| formula | space group | method | result |
|---|---|---|---|
| Pr3Al4Si6 | #164 | DFT (r2SCAN) | avg. Bader charge (Pr) 1.43 e; avg. Bader charge (Al) 1.82 e; avg. Bader charge (Si) -1.93 e |
| CsK2Fe3(P2O7)2Cl | #2 | hybrid DFT (HSE06) | magnitude of the largest Fe magnetic moment within atomic spheres 3.47 Bohr magnetons |